First-principles data

Within r2SCAN, O-substituted AlP (F-43m, 3.12% O occupancy on the P site, 7.6×10²⁰ cm⁻³) (periodically repeated neutral impurity with 3m point symmetry, at the pure host's r2SCAN lattice constants, SOC not included) (remark: not checked against measurements) is found to have a share of the conduction band edge on O of 1.4 % and a spin splitting of the conduction band edge (minority minus majority) of -0.103 eV.